Computed values

Compound; Case; Functional; Remark; Ga 1s binding energy shift without final-state effects, relative to the Ga average in the defect-free film [eV]; ΔE_B(Ga 1s, initial state) with respect to the same site in the defect-free cell [eV]
low-density amorphous InGaZnO4 (5.53 g/cm³); "Ga atom (neighbours O at 1.85, 1.87, 1.91, 1.97 and 2.10 Å; nearest metal Zn at 2.71 Å; 2.73 Å from the defect) at interstitial H (charge +1; as a hydroxyl; nearest metals Zn at 2.4 Å, Ga at 2.7 Å, Zn at 2.8 Å, Ga at 2.8 Å and Zn at 2.9 Å)"; r2SCAN; "not checked against measurements; a learned potential made the glass; without the cell's charged background, about 0.2 eV higher per unit of positive charge; with the core hole its sign may differ"; 0.22; 0.57
amorphous multicomponent oxide with In, Ga and Zn cations in a mole ratio of 1:4:1; "Ga atom (bonded to 4 O; 2.73 Å from the defect) at an O vacancy holding one H (charge -1; as H on metal; the missing O was bonded to 3 Ga; nearest metals Ga at 1.6 Å, Ga at 1.7 Å, Ga at 2.1 Å, Ga at 3.4 Å and Ga at 3.5 Å)"; r2SCAN; "not checked against measurements; a learned potential made the glass; metals trap two of the electrons, and in HSE06 such forms are almost never as stable as charge +1; without the cell's charged background, about 0.2 eV higher per unit of positive charge; with the core hole its sign may differ"; 0.01; -0.02